DFT results

We ran DFT-r2SCAN on In2GaAsSb2 (P3m1) (+0.75% (0001) biaxial strain) and found that its energy relative to the unstrained cell is 1.156 meV/atom and its mean in-plane stress, positive in tension is 0.789 GPa.
We ran DFT-r2SCAN on LaAu2Zn3 (P6/mmm) and found that its energy of formation is -0.54 eV per atom.
We ran DFT-PBEsol on CuSc2CrO6 (C2/m) and found that its density of states within about 0.4 eV of the Fermi level is 0.394 states/eV per atom, its spin polarisation near the Fermi level is 66.90 % and its largest spin moment on one atom is 1.524 μB.
We ran TASK on Ba2AuP (R3m) (remark: doubtful) and found that its hole mass (harmonic mean over directions) is 4.184 m_e.
We ran r²SCAN+D3(BJ) on Li2BiSbO4 (P2/m) and found that its lowest optical phonon at the zone centre (negative if imaginary) is -313.7 cm⁻¹, its mean electronic relative permittivity is 6.019 and its long-wavelength refractive index (mean over directions) is 2.453.
When Hf2OSe (R3m) is calculated with MACE-MPA-0 (machine-learned potential), the lowest optical phonon at the zone centre (negative if imaginary) is 86.34 cm⁻¹.
When InGa4P3Sb2 (R3m) (-1.5% biaxial strain in the (0001) plane) is calculated with DFT-r2SCAN, the lowest optical phonon at the zone centre (negative if imaginary) is 38.74 cm⁻¹.
We ran LC-ωPBE on FeF4 (Cmmm) (+0.75% uniaxial strain along [100]) (remark: not the ground state) and found that its net moment is 0.00 μB per atom.
When MgPd2Ag (Fm-3m) is calculated with DFT-PBEsol, the lowest optical phonon at the zone centre (negative if imaginary) is 130.2 cm⁻¹, the electron-phonon coupling constant λ is 0.111 and the electrons' mean free path at 300 K is 43.68 nm.
We ran DFT-r2SCAN on ScRh3C (Pm-3m) and found that its shear modulus (Hill average) is 93.30 GPa, its Young's modulus (Hill average) is 246.7 GPa, its elastic constant C11 is 374.2 GPa, its elastic constant C12 is 159.4 GPa, its elastic constant C44 is 84.92 GPa and its Poisson's ratio (Hill average) is 0.322.
We ran DFT-r2SCAN on Zr2VAuN (P4/mmm) and found that its density of states within about 0.2 eV of the Fermi level is 0.685 states/eV per atom.
When Ca3S2BrCl (Cm) is calculated with DFT (LDA), the volume is 25.9 Å³ per atom.
When NiPdP (P-62m) is calculated with DFT-HSE06, the energy of formation is -0.39 eV per atom.
We ran DFT-r2SCAN on CsK2ScP2O8 (P-3m1) (remark: without LO-TO splitting) and found that its top optical phonon is 1161 cm⁻¹.
We ran DFT-PBEsol on TiCo2Pt (P4/mmm) and found that its bulk modulus is 161 GPa.
When Zr4Pt2CN (P-3m1) is calculated with PET-OMat-S (machine-learned potential), the lowest optical phonon at the zone centre (negative if imaginary) is 59.81 cm⁻¹.